{"compound": "rupture of the Si–N linkage upon OH⁻ attack on SiF3–N(SiH3)2 (a molecular model of silicon nitride) in aqueous media", "system": "6 extra explicit H2O, [etchant] = 1 M, associative pathway", "method": "ωB97M-V/SMD//B3LYP-D4", "remark": "this method missed its lab check; ωB97M-V's Si-N barriers are far below those from measured etch rates", "gas-phase electronic term ΔE‡_gas of the Gibbs energy of activation at 25 °C [kJ mol⁻¹]": 158.5, "solvation part of ΔG_act (continuum model, T = 25 °C) [kJ mol⁻¹]": -76.5, "zero-point energy contribution to the Gibbs free energy of activation at 25 °C [kJ mol⁻¹]": -10.3, "thermal contribution to the activation enthalpy (excluding zero-point energy) at 25 °C [kJ mol⁻¹]": -6.1, "−TΔS‡ at 25 °C [kJ mol⁻¹]": 15.1}